Calculated properties

HSE06 hybrid DFT run on rhombohedral molybdenum disulphide, Hf_Mo defect finished: shortest Hf–S bond length, q = -1 = 2.49 Å, magnitude of the Hf displacement from its lattice site for defect charge -1 = 0.02 Å, shortest Hf–S bond length, q = -2 = 2.49 Å, magnitude of the Hf displacement from its lattice site for defect charge -2 = 0.00 Å